Relaxed structures from a DFT study of an O vacancy near the interface of Hf0.5Zr0.5O2/SiO2 on Si(001)

They can include metastable forms and reference structures, such as a clean host or a free molecule. Learned potentials proposed many of the starting structures, and made any amorphous part.

A periodic cell (H4Hf17O129Si122Zr16), relaxed in r2SCAN:
288
Lattice="10.8885 0 0 0 10.8885 0 1.0861 -0.355 38.0228" pbc="T T T"
O 2.887 2.724 0.131
O 8.361 8.103 0.196
Si 4.058 3.86 0.275
Si 9.489 9.274 0.259
Si 1.619 1.733 0.408
Si 2.042 7.062 0.373
Si 4.153 9.391 0.426
Si 7.234 6.971 0.498
Si 7.54 1.802 0.564
Si 9.221 3.578 0.603
Si 0.283 8.16 1.541
Si 2.867 0.055 1.613
Si 8.52 0.024 1.714
Si 5.71 2.791 1.651
Si 3.065 5.467 1.716
Si 8.351 5.386 1.797
Si 5.679 8.197 1.756
Si 0.143 2.766 1.857
Si 4.319 1.378 2.978
Si 9.835 6.794 2.998
Si 1.58 9.531 3.005
Si 1.61 4.155 3.076
Si 4.391 6.796 3.134
Si 7.086 9.572 3.059
Si 9.831 1.29 3.197
Si 6.976 4.101 3.164
Si 5.683 0.028 4.393
Si 2.984 2.738 4.386
Si 8.403 2.703 4.449
Si 0.269 5.49 4.447
Si 2.967 8.186 4.395
Si 8.462 8.165 4.38
Si 5.701 5.465 4.545
Si 0.311 10.836 4.503
Si 1.669 1.367 5.802
Si 7.042 1.357 5.797
Si 4.315 4.074 5.818
Si 9.795 4.085 5.787
Si 1.63 6.838 5.796
Si 7.121 6.831 5.819
Si 4.347 9.537 5.775
Si 9.799 9.49 5.812
Si 8.428 -0.009 7.133
Si 0.281 2.724 7.149
Si 3.019 0.013 7.177
Si 5.704 2.723 7.16
Si 8.461 5.444 7.181
Si 2.977 5.466 7.154
Si 0.276 8.153 7.184
Si 5.729 8.188 7.155
Si 9.792 1.35 8.498
Si 1.637 4.102 8.516
Si 7.076 4.071 8.521
Si 4.367 6.801 8.513
Si 1.645 9.52 8.523
Si 7.101 9.538 8.53
Si 4.389 1.366 8.55
Si 9.824 6.794 8.562
Si 5.773 0.015 9.905
Si 11.136 -0.029 9.859
Si 8.431 2.697 9.88
Si 3.031 2.77 9.868
Si 0.294 5.428 9.919
Si 5.726 5.436 9.883
Si 3.031 8.175 9.886
Si 8.452 8.17 9.901
Si 1.644 1.364 11.117
Si 9.778 4.059 11.235
Si 7.079 6.801 11.241
Si 4.436 9.523 11.241
Si 7.119 1.347 11.324
Si 4.402 4.09 11.301
Si 1.675 6.81 11.253
Si 9.793 9.524 11.302
Si 3.048 0.071 12.456
Si 11.152 2.631 12.496
Si 8.432 5.448 12.597
Si 3.064 5.505 12.641
Si 11.197 8.157 12.618
Si 8.428 -0.049 12.742
Si 5.772 2.723 12.693
Si 5.786 8.163 12.661
Si 1.626 4.039 13.755
Si 1.765 9.569 13.805
Si 4.382 1.303 13.972
Si 9.89 1.285 14.009
Si 9.817 6.791 13.967
Si 7.126 4.111 14.063
Si 4.392 6.88 14.085
Si 7.108 9.457 14.194
Si 2.73 2.52 15.104
Si 11.023 5.166 15.119
Si 8.82 2.948 15.241
Si 3.408 8.718 15.239
Si 0.686 0.143 15.255
Si 5.196 10.377 15.267
Si 5.989 5.743 15.385
Si 8.36 7.836 15.52
O 1.668 1.392 15.6
O 9.933 4.066 15.745
O 7.178 6.759 15.888
H 0.92 5.815 16.191
O 8.208 2.175 16.546
O 3.102 3.274 16.495
H 5.465 -0.087 16.67
O 2.641 8.533 16.706
O 0.584 10.286 16.717
O 5.223 5.303 16.756
O 9.123 8.164 16.953
Si 1.583 9.369 17.635
Si 2.55 3.37 18.016
O 6.422 3.373 18.027
O 10.112 5.98 18.026
Si 7.857 2.611 18.065
O 1.036 3.995 18.064
Si 5.319 4.548 18.174
Si 9.971 7.59 18.233
O 0.544 8.32 18.348
O 9.165 3.501 18.531
Si 10.473 4.511 18.641
O 2.447 1.933 18.729
O 3.806 4.187 18.686
O 2.525 10.24 18.655
O 7.527 1.288 18.946
O 4.831 0.938 19.202
O 5.964 5.482 19.33
Si 3.218 0.668 19.378
O 9.147 7.846 19.636
O 6.343 9.884 19.817
Si 6.32 0.64 19.854
O 10.708 4.736 20.219
Si 6.307 5.137 20.875
O 2.977 0.578 20.962
Si 10.785 1.288 21.005
O 7.775 4.564 21.223
Si 9.164 8.099 21.239
Hf 5.859 8.693 21.269
O 6.616 1.171 21.369
O 5.17 4.122 21.472
O 6.23 6.614 21.547
O 3.119 5.737 21.718
O 10.162 9.237 21.684
Zr 9.729 4.559 21.866
O 4.006 8.204 21.887
O 10.18 2.517 22.015
O 7.743 8.545 21.971
O 9.354 6.696 22.092
O 2.695 3.149 22.211
Si 3.768 4.341 22.225
O 1.405 7.715 22.157
O 11.353 0.458 22.33
Si 2.87 7.176 22.404
O 5.404 10.157 22.56
Hf 2.943 1.045 22.874
O 11.285 4.923 23.204
Zr 11.505 9.287 23.157
Zr 7.537 6.65 23.327
O 2.537 9.929 23.337
Hf 6.473 0.877 23.366
O 4.767 1.901 23.531
O 6.411 5.017 23.844
O 8.312 1.961 23.85
O 3.784 4.567 23.89
O 8.817 4.914 23.946
Hf 10.38 1.626 23.987
O 1.53 1.913 23.962
O 3.235 7.189 24.07
O 5.803 7.605 24.072
Zr 4.387 9.189 24.131
Hf 1.776 3.907 24.28
O 10.54 -0.222 24.721
O 11.411 7.874 24.72
Zr 10.357 6.074 24.808
O 8.642 7.485 24.82
O 6.137 10.229 24.861
Zr 7.45 3.611 25.019
Hf 4.974 5.931 25.015
O 3.579 0.384 25.089
O 10.852 3.17 25.317
O 6.507 1.725 25.462
O 1.309 5.519 25.577
Zr 4.467 2.234 25.715
O 2.644 3.087 26.011
O 5.529 4.05 25.962
Hf 2.099 7.364 26.061
O 3.658 8.804 26.067
O 6.628 6.314 26.355
O 8.562 9.775 26.527
O 3.711 6.071 26.551
Zr 6.764 -0.207 26.726
O 9.692 6.031 26.677
Hf 8.221 7.618 26.83
Hf 10.462 10.472 26.804
O 1.373 0.826 26.891
O 7.925 3.767 26.927
O 1.202 9.162 26.905
Zr 2.952 10.516 26.943
O 9.846 1.494 27.059
Hf 0.856 2.769 27.219
O 4.655 0.927 27.349
O 6.456 8.85 27.59
Zr 6.427 4.952 27.921
O 1.858 6.941 28.107
O 9.879 7.957 28.104
O 7.203 1.173 28.175
O 10.301 3.951 28.26
Hf 8.799 2.526 28.421
O 2.139 3.833 28.41
O 4.826 3.701 28.497
Zr 3.298 5.519 28.559
O 7.937 6.21 28.609
Hf 9.867 5.89 28.83
O 5.153 6.45 28.901
O 2.695 9.753 28.939
O 10.538 10.377 28.895
Zr 11.635 8.546 29.038
Zr 5.541 1.909 29.235
O 0.852 1.901 29.403
O 7.231 3.491 29.446
Hf 5.728 8.373 29.436
O 5.35 10.507 29.689
O 3.663 1.528 29.928
O 11.008 6.951 30.188
O 9.18 1.893 30.316
Hf 2.297 2.99 30.271
O 7.332 8.246 30.44
O 2.879 5.12 30.459
Zr 10.821 0.519 30.639
Hf 3.552 10.39 30.573
O 9.484 4.698 30.811
O 4.371 8.504 30.95
O 11.713 9.391 30.957
O 5.782 2.533 31.304
Zr 7.856 3.272 31.467
O 1.915 0.889 31.666
O 0.991 3.712 31.709
Si 10.521 4.531 32.031
Si 7.662 8.448 32.008
O 3.44 3.377 32.157
O 7.031 4.98 32.155
Hf 11.113 7.888 32.216
O 2.35 7.237 32.325
O 9.123 7.889 32.278
O 9.832 0.154 32.369
O 7.416 9.997 32.38
Si 4.783 2.613 32.591
Zr 2.466 5.2 32.553
O 7.744 1.743 32.719
O 11.172 5.84 32.706
O 6.461 7.637 32.84
O 3.152 9.858 32.752
Si 8.356 0.284 33.008
O 4.229 1.123 32.962
O 4.697 5.982 33.045
Hf 4.016 7.983 33.015
Si 2.706 0.498 33.056
O 9.728 3.613 33.148
Si 6.345 5.986 33.185
O 5.408 3.329 33.919
O 11.168 8.738 34.007
O 1.901 0.804 34.388
O 2.405 5.242 34.516
O 8.22 0.091 34.629
O 7.169 5.877 34.592
Si 9.963 3.461 34.805
O 3.382 7.667 34.884
O 11.489 2.903 35.15
O 8.771 2.531 35.341
O 9.241 7.494 35.331
O 3.466 2.569 35.409
O 9.62 4.936 35.362
Si 10.737 8.168 35.446
Si 1.939 1.975 35.522
Si 5.094 2.822 35.454
Si 2.427 6.504 35.531
O 6.18 1.597 35.615
Si 8.471 6.086 35.557
Si 7.792 1.267 35.651
O 11.806 7.015 35.83
O 5.436 3.836 36.69
O 10.802 9.258 36.682
O 1.872 1.285 36.99
O 2.882 5.934 36.985
O 8.158 0.803 37.146
O 7.867 6.015 37.066
H 5.896 9.605 37.242
H 10.795 3.65 37.298
O 4.163 7.897 37.965

A periodic cell (H4Hf17O129Si122Zr16), relaxed in r2SCAN:
288
Lattice="10.8885 0 0 0 10.8885 0 1.0861 -0.355 38.0228" pbc="T T T"
O 2.853 2.734 0.143
O 8.316 8.118 0.201
Si 4.029 3.862 0.29
Si 9.459 9.275 0.265
Si 1.589 1.738 0.415
Si 2.003 7.054 0.38
Si 4.104 9.393 0.425
Si 7.201 6.975 0.499
Si 7.507 1.805 0.57
Si 9.18 3.582 0.607
Si 0.239 8.152 1.545
Si 2.823 0.056 1.617
Si 8.479 0.025 1.717
Si 5.671 2.785 1.657
Si 3.024 5.466 1.726
Si 5.632 8.196 1.749
Si 8.307 5.388 1.801
Si 0.099 2.766 1.856
Si 4.268 1.38 2.981
Si 9.783 6.797 3.002
Si 1.528 9.533 3.003
Si 1.558 4.159 3.077
Si 4.34 6.805 3.135
Si 7.032 9.575 3.053
Si 9.781 1.296 3.198
Si 6.925 4.105 3.164
Si 5.625 0.027 4.391
Si 2.926 2.738 4.384
Si 8.346 2.706 4.448
Si 0.211 5.49 4.447
Si 2.908 8.189 4.393
Si 8.401 8.167 4.376
Si 5.643 5.466 4.542
Si 0.253 10.836 4.499
Si 1.603 1.37 5.797
Si 6.977 1.362 5.791
Si 4.25 4.078 5.812
Si 9.73 4.091 5.785
Si 1.565 6.844 5.792
Si 7.055 6.835 5.814
Si 4.281 9.541 5.773
Si 9.732 9.497 5.805
Si 8.357 -0.006 7.125
Si 0.21 2.725 7.142
Si 2.907 5.468 7.145
Si 5.656 8.187 7.148
Si 2.946 0.014 7.172
Si 5.632 2.725 7.153
Si 8.389 5.447 7.176
Si 11.089 8.156 7.176
Si 4.309 1.372 8.542
Si 9.712 1.357 8.489
Si 1.56 4.109 8.504
Si 6.996 4.078 8.513
Si 4.288 6.805 8.507
Si 1.564 9.524 8.516
Si 7.022 9.542 8.516
Si 9.74 6.803 8.554
Si 11.05 -0.024 9.848
Si 5.686 0.012 9.888
Si 8.344 2.701 9.87
Si 2.948 2.777 9.856
Si 5.642 5.439 9.877
Si 11.098 5.436 9.899
Si 2.942 8.172 9.876
Si 8.36 8.174 9.894
Si 1.555 1.374 11.099
Si 9.689 4.076 11.213
Si 1.58 6.809 11.243
Si 6.98 6.811 11.239
Si 4.345 9.521 11.224
Si 7.02 1.348 11.303
Si 4.311 4.098 11.293
Si 9.698 9.533 11.286
Si 2.96 0.076 12.427
Si 11.057 2.649 12.467
Si 2.962 5.503 12.636
Si 8.343 5.46 12.58
Si 11.098 8.166 12.598
Si 8.318 -0.046 12.72
Si 5.671 2.716 12.676
Si 5.663 8.159 12.664
Si 1.53 4.032 13.751
Si 1.661 9.592 13.768
Si 4.27 1.304 13.96
Si 9.769 1.319 13.96
Si 7.025 4.113 14.023
Si 9.714 6.816 13.956
Si 4.248 6.888 14.102
Si 6.98 9.473 14.175
Si 2.617 2.499 15.111
Si 10.935 5.194 15.091
Si 0.542 0.168 15.181
Si 8.726 2.98 15.217
Si 5.864 5.714 15.343
Si 3.26 8.754 15.256
Si 5.075 10.387 15.27
Si 8.207 7.845 15.482
O 1.554 1.37 15.631
O 9.848 4.091 15.699
O 7.039 6.75 15.809
H 0.841 5.84 16.159
O 3.055 3.263 16.477
O 8.148 2.245 16.556
O 11.175 10.237 16.582
H 5.358 -0.069 16.67
O 5.189 5.228 16.742
O 2.457 8.631 16.715
O 8.867 8.146 16.965
Si 1.257 9.357 17.561
O 9.992 5.957 17.949
Si 2.549 3.385 18.009
Si 7.921 2.703 18.091
O 6.46 3.408 18.144
O 1.066 4.079 18.058
Si 5.325 4.562 18.199
Si 9.738 7.536 18.202
O 11.178 8.269 18.262
O 9.25 3.536 18.526
Si 10.506 4.577 18.64
O 2.456 1.937 18.686
O 3.821 4.157 18.693
O 1.955 10.261 18.706
O 7.771 1.421 19.035
O 5.931 5.588 19.3
Si 1.883 0.735 19.584
O 8.947 7.721 19.637
O 11.199 1.05 19.898
O 6.968 10.097 20.106
O 10.752 4.859 20.204
Si 7.84 0.581 20.412
Si 6.392 5.267 20.822
O 2.739 0.619 20.945
Si 10.102 0.986 21.083
O 7.848 4.64 21.103
Si 9.232 8.024 21.214
Hf 6.078 8.876 21.36
O 10.422 9.018 21.405
O 5.312 4.228 21.485
O 6.389 6.754 21.498
O 7.186 1.257 21.726
O 3.289 5.824 21.691
Zr 9.758 4.51 21.822
O 10.019 2.47 21.897
O 4.177 8.317 21.929
O 9.405 6.663 22.127
O 1.567 7.751 22.145
O 7.928 8.614 22.117
O 2.88 3.204 22.208
Si 3.914 4.432 22.238
O 10.741 0.268 22.417
Si 3.039 7.255 22.387
O 5.414 10.359 22.59
Hf 3.137 1.101 22.816
Zr 0.659 9.273 23.101
O 11.321 4.849 23.164
O 2.533 10.028 23.306
Zr 7.618 6.692 23.364
Hf 6.581 0.921 23.593
O 4.909 2.017 23.614
O 1.545 1.851 23.702
O 6.468 5.077 23.85
O 3.844 4.665 23.894
Hf 10.401 1.591 23.997
O 8.872 4.92 23.965
O 8.401 2.042 24.062
O 3.344 7.264 24.066
O 5.891 7.677 24.072
Zr 4.43 9.255 24.137
Hf 1.852 3.867 24.198
O 11.478 7.88 24.677
O 10.653 -0.201 24.825
Zr 10.442 6.066 24.776
O 8.737 7.505 24.845
O 6.243 10.204 24.922
Hf 5.045 5.996 25.018
O 3.702 0.387 25.081
Zr 7.515 3.683 25.069
O 11.001 3.139 25.298
O 1.411 5.526 25.489
O 6.579 1.728 25.602
Zr 4.547 2.262 25.791
O 2.695 3.047 25.928
O 5.584 4.087 25.967
Hf 2.151 7.37 26.042
O 3.711 8.813 26.058
O 6.716 6.314 26.36
O 3.773 6.103 26.553
O 8.62 9.787 26.589
O 9.802 6.037 26.664
Zr 6.814 -0.217 26.814
Hf 8.306 7.622 26.846
Hf 10.525 10.479 26.846
O 1.461 0.828 26.933
O 1.263 9.155 26.92
O 7.997 3.789 26.977
Zr 3.021 10.512 26.952
O 9.931 1.514 27.107
Hf 0.917 2.765 27.193
O 4.714 0.898 27.395
O 6.511 8.822 27.624
Zr 6.492 4.96 27.945
O 1.876 6.902 28.087
O 9.953 7.962 28.116
O 7.289 1.163 28.249
O 10.391 3.958 28.267
O 2.244 3.787 28.375
Hf 8.877 2.543 28.463
O 4.902 3.662 28.469
Zr 3.339 5.507 28.54
O 8.023 6.208 28.608
Hf 9.956 5.896 28.826
O 5.201 6.426 28.916
O 2.777 9.726 28.937
O 10.61 10.37 28.943
Zr 11.712 8.546 29.054
Zr 5.609 1.904 29.273
O 0.898 1.905 29.437
O 7.288 3.499 29.477
Hf 5.765 8.356 29.461
O 5.405 10.491 29.719
O 3.722 1.521 29.954
O 11.074 6.96 30.203
Hf 2.348 2.986 30.272
O 9.246 1.909 30.356
O 2.9 5.121 30.438
O 7.37 8.218 30.457
Hf 3.597 10.38 30.589
Zr 10.883 0.521 30.674
O 9.541 4.707 30.809
O 4.405 8.492 30.972
O 0.921 9.391 30.979
O 5.833 2.54 31.329
Zr 7.913 3.279 31.492
O 1.972 0.89 31.684
O 1.041 3.713 31.721
Si 10.57 4.536 32.032
Si 7.705 8.441 32.021
O 3.49 3.391 32.148
O 7.072 4.99 32.156
Hf 11.162 7.894 32.227
O 2.391 7.244 32.342
O 9.17 7.891 32.284
O 9.875 0.14 32.391
O 7.457 9.994 32.376
Si 4.825 2.628 32.607
Zr 2.51 5.206 32.551
O 7.788 1.739 32.731
O 11.216 5.845 32.711
O 3.218 9.868 32.778
O 6.502 7.639 32.861
Si 8.393 0.277 33.017
O 4.272 1.146 32.998
O 4.73 5.984 33.042
Hf 4.056 7.986 33.04
Si 2.759 0.505 33.077
O 9.758 3.623 33.144
Si 6.377 5.985 33.188
O 5.43 3.358 33.937
O 11.195 8.743 34.02
O 1.927 0.803 34.395
O 2.43 5.237 34.514
O 8.233 0.084 34.637
O 7.186 5.865 34.599
Si 9.98 3.462 34.804
O 3.409 7.654 34.902
O 11.505 2.906 35.148
O 8.788 2.529 35.333
O 9.256 7.489 35.332
O 3.477 2.574 35.417
O 9.636 4.934 35.366
Si 1.951 1.978 35.524
Si 5.104 2.833 35.464
Si 2.44 6.494 35.535
Si 10.751 8.166 35.451
Si 7.801 1.27 35.646
O 6.191 1.607 35.611
Si 8.486 6.082 35.562
O 11.82 7.012 35.829
O 5.431 3.836 36.71
O 10.799 9.25 36.692
O 1.86 1.288 36.989
O 2.872 5.914 36.992
O 8.151 0.809 37.145
O 7.867 6.009 37.063
H 5.842 9.609 37.238
H 10.751 3.649 37.3
O 4.108 7.903 37.971

A periodic cell (H4Hf17O129Si122Zr16), relaxed in r2SCAN:
288
Lattice="10.8885 0 0 0 10.8885 0 1.0861 -0.355 38.0228" pbc="T T T"
O 2.897 2.707 0.13
O 8.365 8.084 0.195
Si 4.065 3.844 0.288
Si 9.496 9.253 0.269
Si 1.63 1.716 0.409
Si 2.046 7.035 0.376
Si 4.153 9.366 0.419
Si 7.243 6.947 0.5
Si 7.548 1.782 0.56
Si 9.227 3.557 0.599
Si 0.287 8.133 1.543
Si 2.871 0.032 1.607
Si 5.716 2.766 1.649
Si 8.52 0.003 1.714
Si 3.066 5.445 1.723
Si 5.68 8.172 1.748
Si 8.357 5.361 1.796
Si 0.146 2.743 1.853
Si 4.32 1.354 2.973
Si 9.836 6.769 2.997
Si 1.582 9.508 3
Si 1.608 4.131 3.075
Si 4.392 6.777 3.132
Si 7.083 9.548 3.052
Si 9.831 1.269 3.193
Si 6.978 4.076 3.16
Si 5.679 0.002 4.387
Si 2.982 2.712 4.379
Si 8.401 2.678 4.446
Si 0.265 5.465 4.445
Si 8.457 8.14 4.372
Si 2.965 8.163 4.39
Si 5.699 5.439 4.538
Si 0.308 10.811 4.495
Si 1.663 1.342 5.793
Si 7.037 1.331 5.79
Si 4.311 4.049 5.809
Si 9.79 4.061 5.781
Si 1.626 6.814 5.789
Si 7.116 6.806 5.81
Si 4.341 9.513 5.77
Si 9.793 9.466 5.801
Si 8.421 -0.037 7.122
Si 0.274 2.697 7.14
Si 2.97 5.439 7.142
Si 5.722 8.16 7.145
Si 3.009 -0.014 7.168
Si 5.695 2.696 7.151
Si 8.453 5.418 7.172
Si 0.265 8.127 7.172
Si 4.375 1.342 8.539
Si 9.781 1.324 8.486
Si 7.067 4.045 8.509
Si 1.63 4.076 8.503
Si 4.359 6.773 8.502
Si 1.632 9.494 8.509
Si 7.092 9.509 8.516
Si 9.812 6.769 8.55
Si 11.123 -0.056 9.844
Si 5.76 -0.013 9.883
Si 3.017 2.744 9.86
Si 8.418 2.669 9.867
Si 5.715 5.405 9.871
Si 11.17 5.4 9.9
Si 3.015 8.145 9.867
Si 8.436 8.139 9.892
Si 1.625 1.338 11.104
Si 9.768 4.032 11.217
Si 1.66 6.778 11.233
Si 7.063 6.766 11.232
Si 4.42 9.496 11.213
Si 7.096 1.32 11.304
Si 4.394 4.061 11.291
Si 9.776 9.5 11.283
Si 3.042 0.049 12.428
Si 11.131 2.605 12.486
Si 8.42 5.409 12.584
Si 3.047 5.472 12.622
Si 5.751 8.13 12.634
Si 11.181 8.13 12.589
Si 8.398 -0.077 12.716
Si 5.755 2.687 12.688
Si 1.622 4 13.741
Si 1.755 9.547 13.759
Si 9.799 6.77 13.938
Si 4.358 1.271 13.97
Si 9.842 1.267 13.99
Si 7.118 4.067 14.056
Si 4.358 6.853 14.068
Si 7.057 9.438 14.152
Si 2.708 2.48 15.118
Si 11.024 5.152 15.079
Si 0.647 0.123 15.179
Si 3.379 8.701 15.22
Si 8.813 2.925 15.275
Si 5.962 5.701 15.342
Si 5.17 10.35 15.274
Si 8.3 7.822 15.446
O 1.628 1.356 15.591
O 9.95 4.043 15.705
O 7.149 6.722 15.833
H 0.96 5.795 16.123
O 3.099 3.204 16.519
O 11.36 10.228 16.608
H 5.455 -0.128 16.677
O 8.258 2.22 16.653
O 5.219 5.218 16.709
O 2.573 8.524 16.665
O 9.039 8.195 16.874
Si 1.467 9.332 17.547
O 10.158 6.023 17.853
Si 2.598 3.358 18.049
Si 7.999 2.789 18.147
O 6.527 3.465 18.139
O 1.14 4.098 18.111
Si 9.898 7.592 18.116
Si 5.362 4.591 18.182
O 11.333 8.318 18.291
O 9.291 3.699 18.513
Si 10.592 4.67 18.636
O 2.281 10.209 18.639
O 3.884 4.131 18.703
O 2.433 1.939 18.777
O 5.928 5.672 19.249
O 7.902 1.647 19.286
O 9.088 7.764 19.532
O 5.605 9.424 19.517
Si 2.055 0.61 19.596
O 11.326 0.59 19.881
O 10.76 5.02 20.198
Si 8.398 1.439 20.812
Si 6.19 5.548 20.826
Si 10.242 0.134 20.968
O 2.805 0.609 21.019
Si 9.181 8.145 21.091
Hf 5.773 9.108 21.237
O 10.296 9.351 21.241
O 7.714 5.259 21.317
O 9.146 2.771 21.425
O 5.214 4.381 21.447
O 5.956 6.972 21.538
O 3.126 5.921 21.72
O 7.231 0.873 21.772
Zr 9.672 4.665 21.768
O 7.802 8.688 21.764
O 3.961 8.499 22.097
O 2.86 3.244 22.238
Si 3.824 4.537 22.24
O 9.538 6.943 22.152
O 1.402 7.874 22.196
Si 2.882 7.348 22.441
O 10.723 0.445 22.505
O 4.985 -0.186 22.675
Hf 3.206 1.164 22.878
O 11.222 4.763 23.138
Zr 7.499 6.79 23.154
Zr 11.495 9.378 23.263
O 2.371 10.123 23.51
Hf 6.471 0.958 23.646
O 4.918 2.215 23.727
O 1.498 1.893 23.759
O 6.418 5.192 23.814
O 3.767 4.775 23.887
O 8.806 4.992 23.867
O 8.404 2.093 24.033
O 3.206 7.314 24.111
O 5.811 7.731 24.111
Zr 4.379 9.293 24.139
Hf 10.398 1.584 24.22
Hf 1.82 3.889 24.222
Zr 10.351 6.12 24.708
O 11.382 7.947 24.742
O 8.602 7.508 24.765
O 6.264 10.201 24.843
O 10.608 10.647 24.9
Zr 7.482 3.752 24.976
Hf 5.002 6.064 25.006
O 3.729 0.489 25.169
O 10.98 3.189 25.377
O 1.328 5.582 25.436
O 6.572 1.723 25.648
O 5.592 4.156 25.892
Zr 4.566 2.341 26.008
O 2.68 3.092 25.959
Hf 2.087 7.388 26.04
O 3.656 8.833 26.064
O 6.647 6.34 26.382
O 3.707 6.108 26.561
O 9.732 6.067 26.599
O 8.571 9.765 26.574
Zr 6.753 -0.219 26.786
Hf 8.244 7.618 26.782
O 1.418 0.827 26.942
O 7.982 3.787 26.905
Hf 10.454 10.43 26.934
O 9.896 1.5 27.048
O 1.226 9.161 26.963
Zr 2.991 10.518 26.96
Hf 0.931 2.767 27.236
O 4.768 0.748 27.461
O 6.453 8.815 27.621
Zr 6.458 4.907 27.873
O 1.808 6.897 28.109
O 9.926 7.982 28.088
O 4.967 3.365 28.169
O 10.373 3.972 28.249
O 7.335 1.086 28.254
Hf 8.851 2.544 28.415
O 2.278 3.789 28.402
Zr 3.261 5.561 28.539
O 7.987 6.177 28.572
Hf 9.915 5.914 28.79
O 5.172 6.337 28.912
O 2.752 9.712 28.956
O 10.56 10.383 28.991
Zr 11.674 8.552 29.084
Zr 5.647 1.781 29.289
O 0.906 1.912 29.428
O 7.255 3.47 29.442
Hf 5.759 8.291 29.453
O 5.43 10.451 29.788
O 3.727 1.489 29.952
O 11.024 6.962 30.201
O 9.246 1.93 30.322
Hf 2.369 2.963 30.293
O 2.958 5.079 30.455
O 7.359 8.166 30.46
Hf 3.6 10.35 30.595
Zr 10.873 0.55 30.699
O 9.518 4.709 30.796
O 4.381 8.434 30.944
O 0.885 9.391 31.001
O 5.803 2.569 31.311
Zr 7.895 3.288 31.461
O 1.972 0.888 31.691
O 1.028 3.714 31.692
Si 10.552 4.528 32.013
Si 7.691 8.429 32.019
O 3.458 3.353 32.195
O 7.073 4.995 32.151
Hf 11.145 7.883 32.24
O 2.378 7.225 32.337
O 9.156 7.889 32.303
O 7.45 9.99 32.342
O 9.858 0.169 32.397
Si 4.823 2.618 32.614
Zr 2.491 5.188 32.555
O 7.756 1.738 32.691
O 11.202 5.83 32.706
O 3.225 9.852 32.76
O 6.488 7.638 32.87
Si 8.364 0.282 33
O 4.294 1.121 32.992
O 4.731 5.966 33.048
Hf 4.051 7.96 33.031
Si 2.775 0.493 33.075
O 9.758 3.602 33.126
Si 6.377 5.978 33.194
O 5.443 3.344 33.937
O 11.199 8.733 34.026
O 1.952 0.78 34.399
O 2.429 5.224 34.513
O 8.2 0.078 34.615
O 7.195 5.858 34.599
Si 9.987 3.442 34.787
O 3.408 7.642 34.893
O 11.513 2.881 35.131
O 8.793 2.509 35.313
O 9.647 4.915 35.349
O 9.268 7.474 35.334
O 3.487 2.571 35.411
Si 1.965 1.964 35.522
Si 5.113 2.828 35.467
Si 2.449 6.48 35.536
Si 10.761 8.152 35.459
Si 7.803 1.258 35.645
O 6.195 1.599 35.625
Si 8.5 6.064 35.56
O 11.829 6.996 35.832
O 5.449 3.836 36.706
O 10.82 9.239 36.694
O 1.886 1.276 36.987
O 2.895 5.9 36.987
O 8.182 0.789 37.133
O 7.895 5.983 37.065
H 5.894 9.579 37.232
H 10.796 3.624 37.29
O 4.161 7.873 37.96
